First-principles data

Crystal  Space group  Case  Functional  Result
hexagonal CsHfBr3  P63/mmc, #194  -  GGA-PBEsol  mean atomic volume 31.3 Å³ per atom
HfSTe  P63mc  sheet, 1 layer  PBE+D3(BJ)  ionization potential (IP) 5.24 eV